r2SCAN+rVV10 gives Fe4AlGe in P3m1 a maximum local magnetic moment of 2.79 Bohr magnetons, a saturation magnetization of 1.49 T, a spin polarization ratio at the Fermi energy (absolute value) of 54 % and an energy change from FM to the most stable non-FM ordering of 29 meV per magnetic atom.
r2SCAN meta-GGA gives double perovskite La2MgRuO6 a maximum local magnetic moment of 1.15 Bohr magnetons, a saturation magnetization of 0.19 T and an energy change from FM to the most stable non-FM ordering of 5 meV per magnetic atom.
r2SCAN meta-GGA predicts that Y5Ir2O12 in C2/m has a maximum local magnetic moment of 0.63 Bohr magnetons, a saturation magnetization of 0.00 T and an energy change from FM to the most stable non-FM ordering of -4 meV per magnetic atom.
r2SCAN meta-GGA predicts that Lu2Co2O7 in Fd-3m has a maximum local magnetic moment of 0.93 Bohr magnetons, a saturation magnetization of 0.00 T and an energy change from FM to the most stable non-FM ordering of -7 meV per magnetic atom.
r2SCAN+U gives Zn7Ni8FeO16 in R-3m a maximum local magnetic moment of 3.43 Bohr magnetons, a saturation magnetization of 0.00 T and an energy change from FM to the most stable non-FM ordering of -21 meV per magnetic atom.
r2SCAN meta-GGA predicts that Co5Ni in P-62m has a maximum local magnetic moment of 1.91 Bohr magnetons, a saturation magnetization of 1.74 T, a spin polarization ratio at the Fermi energy (absolute value) of 69 % and an energy change from FM to the most stable non-FM ordering of 145 meV per magnetic atom.
r2SCAN meta-GGA predicts that double perovskite La2NiOsO6 has a maximum local magnetic moment of 1.58 Bohr magnetons, a saturation magnetization of 0.00 T and an energy change from FM to the most stable non-FM ordering of -36 meV per magnetic atom.
r2SCAN meta-GGA gives Mn4Co5Ga in R-3m (remark: the magnetic order is undecided) a maximum local magnetic moment of 3.16 Bohr magnetons, a saturation magnetization of 0.00 T, a spin polarization ratio at the Fermi energy (absolute value) of 0.00 % and an energy change from FM to the most stable non-FM ordering of -2 meV per magnetic atom.
r2SCAN meta-GGA predicts that Li3Ba3In in Cmcm (remark: the magnetic order is undecided) has a maximum local magnetic moment of 0.04 Bohr magnetons, a saturation magnetization of 0.02 T, a spin polarization ratio at the Fermi energy (absolute value) of 4 % and an energy change from FM to the most stable non-FM ordering of 4 meV per magnetic atom.
r2SCAN meta-GGA predicts that Co5Os11 in P4/mmm (remark: the magnetic order is undecided) has a maximum local magnetic moment of 1.66 Bohr magnetons, a saturation magnetization of 0.00 T and a spin polarization ratio at the Fermi energy (absolute value) of 0.00 %.
r2SCAN+U gives Sr7Cu8PdO16 in C2/m (remark: the magnetic order is undecided) a maximum local magnetic moment of 1.24 Bohr magnetons, a saturation magnetization of 0.06 T and an energy change from FM to the most stable non-FM ordering of -127 meV per magnetic atom.
r2SCAN meta-GGA gives Hf2Co3Ni4 in C2/m a maximum local magnetic moment of 1.62 Bohr magnetons, a saturation magnetization of 0.00 T, a spin polarization ratio at the Fermi energy (absolute value) of 0.00 % and an energy change from FM to the most stable non-FM ordering of -9 meV per magnetic atom.
r2SCAN+U+rVV10 gives MnMo3Sb4O4F36 in P1 (remark: the magnetic order is undecided) a maximum local magnetic moment of 1.37 Bohr magnetons, a saturation magnetization of 0.02 T and an energy change from FM to the most stable non-FM ordering of 0.0 meV per magnetic atom.
r2SCAN meta-GGA gives FeCo3Ni3 in R3 a maximum local magnetic moment of 3.00 Bohr magnetons, a saturation magnetization of 1.58 T, a spin polarization ratio at the Fermi energy (absolute value) of 66 % and an energy change from FM to the most stable non-FM ordering of 118 meV per magnetic atom.
r2SCAN meta-GGA gives Mg8Al15OsO32 in R-3m (remark: the magnetic order is undecided) a maximum local magnetic moment of 0.55 Bohr magnetons, a saturation magnetization of 0.02 T and an energy change from FM to the most stable non-FM ordering of 0.0 meV per magnetic atom.
r2SCAN+rVV10 predicts that CrS2 (chromium disulfide) in P-3m1 has a maximum local magnetic moment of 2.43 Bohr magnetons, a saturation magnetization of 0.48 T, a spin polarization ratio at the Fermi energy (absolute value) of 70 % and an energy change from FM to the most stable non-FM ordering of 45 meV per magnetic atom.
HSEsol gives Cs7BaPd4I24 in Fmm2 a maximum local magnetic moment of 0.16 Bohr magnetons and a saturation magnetization of 0.01 T.
r2SCANh predicts that La8YCu7O24 in Pm-3m has a maximum local magnetic moment of 0.95 Bohr magnetons and a saturation magnetization of 0.05 T.
r2SCAN meta-GGA gives HoThCo4 in F-43m (remark: 4f moments left out) a maximum local magnetic moment of 1.19 Bohr magnetons, a saturation magnetization of 0.39 T, a spin polarization ratio at the Fermi energy (absolute value) of 30 % and an energy change from FM to the most stable non-FM ordering of 8 meV per magnetic atom.
r2SCAN meta-GGA gives VFe3Al2 in P-3m1 (remark: the magnetic order is undecided) a maximum local magnetic moment of 2.03 Bohr magnetons, a saturation magnetization of 0.00 T and a spin polarization ratio at the Fermi energy (absolute value) of 0.00 %.
r2SCAN meta-GGA gives zinc-blende cobalt monoxide in F-43m a maximum local magnetic moment of 2.29 Bohr magnetons, a saturation magnetization of 0.00 T and an energy change from FM to the most stable non-FM ordering of -145.7 meV per magnetic atom. In the lab, CoO (NaCl type) shows an ordered moment of 3.8 μB (for Co, low temperature, type 2 structure, moment 11.5 deg from [001], neutron diffraction).
r2SCAN meta-GGA gives CuCrP2Se6 in C2 (remark: the magnetic order is undecided) a maximum local magnetic moment of 2.94 Bohr magnetons, a saturation magnetization of 0.15 T and an energy change from FM to the most stable non-FM ordering of 0.0 meV per magnetic atom.
r2SCAN meta-GGA predicts that CrPt2 in I4/mmm has a maximum local magnetic moment of 2.82 Bohr magnetons, a saturation magnetization of 0.00 T, a spin polarization ratio at the Fermi energy (absolute value) of 0.00 % and an energy change from FM to the most stable non-FM ordering of -382 meV per magnetic atom.
r2SCAN meta-GGA predicts that CoIr in P-6m2 has a maximum local magnetic moment of 2.16 Bohr magnetons, a saturation magnetization of 1.18 T, a spin polarization ratio at the Fermi energy (absolute value) of 43 % and an energy change from FM to the most stable non-FM ordering of 48 meV per magnetic atom.
r2SCAN meta-GGA predicts that Zn15RuO12S4 in Cm (remark: the magnetic order is undecided) has a maximum local magnetic moment of 1.16 Bohr magnetons, a saturation magnetization of 0.05 T and an energy change from FM to the most stable non-FM ordering of -5 meV per magnetic atom.
r2SCAN+rVV10 predicts that Bi16Ge16TcTe47 in P1 (remark: the magnetic order is undecided) has a maximum local magnetic moment of 2.45 Bohr magnetons, a saturation magnetization of 0.01 T and an energy change from FM to the most stable non-FM ordering of 0.0 meV per magnetic atom.
r2SCAN meta-GGA predicts that La4ReSi5O18 in P1 (remark: the magnetic order is undecided) has a maximum local magnetic moment of 0.36 Bohr magnetons, a saturation magnetization of 0.03 T and an energy change from FM to the most stable non-FM ordering of 0.0 meV per magnetic atom.
r2SCAN meta-GGA gives VP4 in C2/c a maximum local magnetic moment of 1.62 Bohr magnetons, a saturation magnetization of 0.00 T and an energy change from FM to the most stable non-FM ordering of -145 meV per magnetic atom.
r2SCAN meta-GGA gives Dy3Mn2Co7 in R-3m (remark: 4f moments left out) a maximum local magnetic moment of 3.37 Bohr magnetons, a saturation magnetization of 1.00 T, a spin polarization ratio at the Fermi energy (absolute value) of 56 % and an energy change from FM to the most stable non-FM ordering of 61 meV per magnetic atom.
r2SCAN meta-GGA predicts that Gd3CoAl3Si2 in P-62m has a maximum local magnetic moment of 7.08 Bohr magnetons, a saturation magnetization of 0.00 T, a spin polarization ratio at the Fermi energy (absolute value) of 0.00 % and an energy change from FM to the most stable non-FM ordering of -11 meV per magnetic atom.
r2SCAN meta-GGA predicts that Mg2CrGa3 in Cmcm has a maximum local magnetic moment of 2.93 Bohr magnetons, a saturation magnetization of 0.00 T, a spin polarization ratio at the Fermi energy (absolute value) of 0.00 % and an energy change from FM to the most stable non-FM ordering of -344 meV per magnetic atom.
r2SCAN meta-GGA gives LaNd2Co in Pnma (remark: 4f moments left out) a maximum local magnetic moment of 0.09 Bohr magnetons, a saturation magnetization of 0.04 T and a spin polarization ratio at the Fermi energy (absolute value) of 30 %.